First-principles data

- O(2×1)/Mo(110) with threefold-hollow adsorption at θ_O = 0.5, surface Mo atom (bonded to 2 O and 10 Mo, and to O of the adsorbate; 1.1 Å below the adsorbate-free surface's top heavy atom) beside the adsorbed product of the step MoO2Cl2 → MoO2Cl* + Cl*, at a coverage of 0.89/nm²: PBEsol ΔSCF on r2SCAN+rVV10 geometries (remark: its lab check passed, but had no case like this; the product may have lower forms) core-level Mo 3d5/2 binding energy (from the Fermi level, calibrated to one measured line) 228.39 eV, core-level Mo 3d5/2 binding-energy shift (relative to the substrate's own line) 0.49 eV
- Mo(110)–amorphous SiO2–Mo(110) junction with O added at an areal density of 1.8 nm⁻², Mo atom (bonded to 1 N at 2.14 Å, 8 Mo at 2.58 to 3.19 Å and 1 Si at 2.58 Å; bonded to the added N; in the electrode's outer plane) at N on O's site (1.5 Å outside the electrode's outer plane) in a stack: PBEsol ΔSCF on r2SCAN geometries (remark: atoms' shifts narrowly missed their lab check; one small model of the interface; the stack has a lower, rebuilt form) core-level Mo 3d5/2 binding energy (from the Fermi level, calibrated to one measured line) 227.91 eV, core-level Mo 3d binding-energy shift (relative to the mean line inside the electrode without the defect) -0.21 eV, initial-state part of the Mo 3d shift (relative to the mean line inside the electrode without the defect) -0.19 eV, final-state (screening) part of the Mo 3d shift (relative to the mean line inside the electrode without the defect) -0.02 eV
- (10-10) surface of GaN with one NH2 group bound to each outermost gallium atom and one hydrogen atom to each outermost nitrogen atom, Mo atom (bonded to 2 O and 2 Cl, and to 2 N of the surface) of intact adsorbed MoO2Cl2, at a coverage of 1.01/nm²: HSE06 ΔSCF on r2SCAN+rVV10 geometries (remark: its lab check passed, but had no case like this; its calibration, in a metal, may not carry over; less sure, as electrons probably drifted into a level that the hole pulls down; functionals disagree widely; less sure for a transition metal in a compound) core-level Mo 3d5/2 binding energy (from the vacuum level of the adsorbate-free surface, calibrated to one measured line) 236.94 eV
- pristine Cu2O (111) facet, Mo atom (bonded to 6 C, and to 2 Cu of the surface) of intact adsorbed Mo(CO)6, at a coverage of 0.81/nm²: r2SCAN ΔSCF on r2SCAN+rVV10 geometries (remark: its lab check passed, but had no case like this; another termination may be more stable; the surface is metastable, as it has a lower form; partly dissociated, with a bond stretched by over 18%; includes a rearrangement of the slab; its calibration, in a metal, may not carry over; a bond of the surface opens; less sure, as electrons probably drifted into a level that the hole pulls down; less sure for a transition metal in a compound) core-level Mo 3d5/2 binding energy (from the vacuum level of the adsorbate-free surface, calibrated to one measured line) 233.83 eV
- Ir(111), with a quarter layer of O in fcc hollows (2×2), Mo atom (in Cl3MoO; bonded to O and 3 Cl, and to O of the surface) of reacted MoOCl4 (split into Cl3MoO (on Ir and O) and Cl (on Ir)), coverage 0.98 per nm²: PBEsol ΔSCF on r2SCAN+rVV10 geometries (remark: its lab check passed, but had no case like this; its calibration, in a metal, may not carry over; other products may be lower; less sure for a transition metal in a compound) core-level Mo 3d5/2 binding energy (from the Fermi level, calibrated to one measured line) 229.77 eV
- amorphous SiO2 surface at a coverage of 4.1 OH per nm², Mo atom (in Cl2Mo; bonded to 2 Cl, and to 3 O of the surface) of the adsorbed product of the step O-H* + (O)2MoCl3* → (O)3MoCl2* + HCl (earlier: MoCl5 binds at O-H and loses Cl as HCl, then the grafted group loses Cl as HCl to another O-H), at a coverage of 0.69/nm²: HSE06 ΔSCF on r2SCAN+rVV10 geometries (remark: its lab check passed, but had no case like this; one small patch, and a learned potential made the glass; the surface is metastable, as it has a lower form; its calibration, in a metal, may not carry over; the product may have lower forms; about the mean of a spin-split line; functionals disagree widely; less sure for a transition metal in a compound) core-level Mo 3d5/2 binding energy (from the vacuum level of the adsorbate-free surface, calibrated to one measured line) 239.22 eV
- bare β-Ga2O3 (010) surface, Mo atom (in ClMoO2; bonded to 2 O and Cl, and to 2 O of the surface) of reacted MoO2Cl2 (split into ClMoO2 (on Ga and O) and Cl (on Ga)), at a coverage of 0.73/nm²: r2SCAN ΔSCF on r2SCAN+rVV10 geometries (remark: its lab check passed, but had no case like this; the surface is metastable, as it has a lower form; its calibration, in a metal, may not carry over; other products may be lower; less sure, as electrons probably drifted into a level that the hole pulls down; functionals disagree widely; less sure for a transition metal in a compound) core-level Mo 3d5/2 binding energy (from the vacuum level of the adsorbate-free surface, calibrated to one measured line) 238.34 eV
- Si(100)-(2×1), with one Br on each dimer atom, Mo atom (in Cl2MoO2; bonded to 2 O and 2 Cl, and to Br of the surface) of reacted MoO2Cl2 (turned into BrCl2MoO2 (with Br from the slab, on Si)), coverage 0.85 per nm²: HSE06 ΔSCF on r2SCAN+rVV10 geometries (remark: its lab check passed, but had no case like this; its calibration, in a metal, may not carry over; other products may be lower; less sure, as electrons probably drifted into a level that the hole pulls down; functionals disagree widely; less sure for a transition metal in a compound) core-level Mo 3d5/2 binding energy (from the vacuum level of the adsorbate-free surface, calibrated to one measured line) 237.45 eV